Crystal & Symmetry & Case & Method & Remark & Result & observed \\
\hline
IrCuAl6 & P4/mmm & - & HISS & - & density of electronic states g(E) within roughly 0.4 eV on either side of the Fermi level 0.322 states/eV per atom & - \\
titanium niobium carbide (TiNb$_3$C$_3$) & R3m, No. 160 & (11$\bar{2}$0) surface, film thickness 7.7 Å & DFT-r2SCAN & - & density of electronic states g(E) within roughly 0.2 eV on either side of the Fermi level 0.615 states/eV per atom & - \\
Pb5Se2Te3 & C2/m & Na substituting for Pb (next to 6 Se), 1 in 15 & DFT (LDA) & doubtful: it includes the strain energy of another functional's geometry & energy of substitution -0.58 eV & - \\
cobalt germanide (Co$_7$Ge) & Pmm2, No. 25 & neutral cobalt-on-germanium antisite, 32-atom simulation cell, Ge-rich chemical potentials & SOGGA & doubtful: it includes the strain energy of another functional's geometry & formation enthalpy 0.68 eV & - \\
Cd$_6$S$_5$Se & Pmmm, No. 47 & arsenic at the sulfur position (site 3 of 3), 1 out of 20 & SG4 & doubtful: it includes the strain energy of another functional's geometry & energy of substitution 1.98 eV & - \\
Pd$_4$Ni$_2$Ge$_2$Si & Amm2, No. 38 & (0 1 0) surface, film thickness 5.4 Å & DFT-HSE06 & - & workfunction 4.60 eV & - \\
CoSeBr & Pmmn & - & rVV10 & - & density of electronic states g(E) within roughly 0.4 eV on either side of the Fermi level 0.642 states/eV per atom; DOS spin polarization near E$_F$ -2.68 %; max. atomic spin moment m$_s$ 0.099 Bohr magnetons & - \\
Pt$_2$GeSn & Pmmn, No. 59 & (1 0 0) surface, film thickness 6.0 Å & DFT-r2SCAN & - & workfunction 4.69 eV & - \\
WZ AlAs & - & (11$\bar{2}$0) surface, film thickness 10.0 Å & DFT-r2SCAN & - & surface energy 0.79 J/m² & - \\
Hf5Nb3CN7 & Pm & neutral Nb vacancy (site 2 of 3), 32-atom cell, from the pure elements & DFT-HSE06 & doubtful: it includes the strain energy of another functional's geometry & formation enthalpy 1.85 eV & - \\
silver aluminum oxide (AgAlO$_2$) & I$\bar{4}$2d, No. 122 & neutral oxygen self-interstitial, 32-atom host supercell & DFT-r2SCAN & - & largest atomic shift in the host crystal 0.412 Å & - \\
tungsten arsenide (WAs$_2$) & C2/m, No. 12 & - & rev-vdW-DF2 & - & density of electronic states g(E) within roughly 0.4 eV on either side of the Fermi level 0.417 states/eV per atom & - \\
strontium magnesium tungsten nitride (SrMg$_2$WN$_4$) & Pmn2$_1$, No. 31 & neutral nitrogen-site vacancy (3-fold site), 32-atom host supercell & DFT-HSE06 & doubtful: a label or description may not fit the structure that was computed & calculated largest energy gap near the Fermi level 1.649 eV; calculated energy of the lowest unoccupied state relative to the highest occupied state 1.102 eV & - \\
barium iridium rhodium silicide (BaIrRhSi$_2$) & I$\bar{4}$m2, No. 119 & - & SevenNet-l3i5 (machine-learned potential) & - & lowest Γ-point phonon frequency excluding acoustic modes (imaginary reported as negative) 78.34 cm⁻¹ & - \\
intermetallic NbPtAu & Cmcm, No. 63 & (0 0 1) surface, film thickness 9.2 Å & MS1 & - & density of electronic states g(E) within roughly 0.2 eV on either side of the Fermi level 0.808 states/eV per atom & - \\
zirconium tantalum selenide (Zr$_3$TaSe$_8$) & R$\bar{3}$m, No. 166 & freestanding sheet, 1L & DFT (LDA) & doubtful & workfunction 5.29 eV & - \\
scandium indium telluride (Sc$_{10}$In$_3$Te$_3$) & P$\bar{6}$2m, No. 189 & tin at the indium position, 1 out of 6 & DFT-HSE06 & - & energy of substitution -0.57 eV & - \\
WMn2Si & P4/mmm & Ge substituting for Si, 1 in 8 & DFT-HSE06 & doubtful: it includes the strain energy of another functional's geometry & energy of substitution 1.04 eV & - \\
intermetallic YSc$_2$Pt$_9$ & P4/mmm, No. 123 & tantalum at the scandium position, 1 out of 4 & r2SCAN+rVV10 & - & energy of substitution 0.89 eV & - \\
intermetallic CaPtAl & - & (10$\bar{1}$0)-oriented film, ~12 Å thick, indexed on the ordered crystal's axes, outermost Ca replaced by Sr & DFT-r2SCAN & doubtful & density of electronic states g(E) within roughly 0.2 eV on either side of the Fermi level 0.496 states/eV per atom & - \\
beryllium cadmium selenide (BeCdSe$_2$) & Pna2$_1$, No. 33 & (1 0 0) surface, film thickness 13.5 Å & MACE-MPA-0+D3(BJ) (machine-learned potential) & - & surface energy 0.52 J/m² & - \\
IrAu2Zn6 & C2/m & - & DFT-PBEsol & - & average volume per atom 14.3 Å³/atom & - \\
Bi$_2$InS$_4$Cl & C2/m, No. 12 & (0 1 0) surface, film thickness 5.8 Å & r2SCAN+rVV10 & doubtful: it includes the strain energy of another functional's geometry & surface energy 0.72 J/m² & - \\
intermetallic Ni$_3$Al & Pmmn, No. 59 & (1 0 0) surface, film thickness 6.1 Å & WC & doubtful: it includes the strain energy of another functional's geometry & surface energy 2.14 J/m² & - \\
BaSi$_4$O$_9$ & P$\bar{6}$c2, No. 188 & rhodium at the silicon position (4-fold site), 1 out of 8 & DFT-HSE06 & - & energy of substitution 8.39 eV & - \\
barium zinc antimonide (BaZn$_2$Sb$_2$) & P$\bar{3}$m1, No. 164 & (11$\bar{2}$0) surface, film thickness 9.1 Å & DFT (LDA) & - & electron affinity (EA) 3.08 eV & - \\
Nb2Mo3S7Se3 & Cm & sheet, 2 layers & r2SCAN+rVV10 & - & density of electronic states g(E) within roughly 0.2 eV on either side of the Fermi level 0.254 states/eV per atom & - \\
HfPt6Ag & P4/mmm & neutral Ag-on-Hf antisite, 32-atom cell & r2SCAN+SOC & - & density of electronic states g(E) within roughly 0.4 eV on either side of the Fermi level 0.812 states/eV per atom & - \\
bcc Na & - & (1 1 1) surface, film thickness 9.6 Å & DFT-PBEsol & doubtful: the k-mesh, or the interpolation on it, may be too coarse & workfunction 2.53 eV & Na (bcc, Im-3m): work function = 2.75 eV \\
intermetallic Mg$_2$In$_9$Ga & P4/mmm, No. 123 & neutral indium self-interstitial, 24-atom host supercell & DFT-HSE06 & doubtful & density of electronic states g(E) within roughly 0.4 eV on either side of the Fermi level 0.339 states/eV per atom & - \\
Cs2Li3Br5 & C2/m & - & DFT-HSE06 & - & heat of formation -1.82 eV/atom & - \\
barium yttrium oxide (BaY$_2$O$_4$) & Cmcm, No. 63 & fluorine at the oxygen position (next to 2 Y), 1 out of 16 & r2SCAN+D3(BJ)-ATM & - & energy of substitution 0.29 eV & - \\